Simulation summary

According to r2SCAN, an O atom (bonded to 2 In, 1 Ga and 1 Zn; 3.10 Å from the defect) at interstitial H (charge -1; as H on metal; nearest metals Zn at 1.6 Å, Zn at 1.8 Å, Ga at 3.0 Å, Zn at 3.4 Å and Zn at 3.4 Å) in amorphous InGaZnO4 (cooled at 3 K/ps) (remark: such values missed their lab check; a learned potential made the glass; usually not the lowest form at this charge; includes a lasting rearrangement of the glass) has a ¹⁷O quadrupolar coupling constant C_Q of -2.57 MHz and an asymmetry ηQ of the quadrupole coupling tensor of 0.41.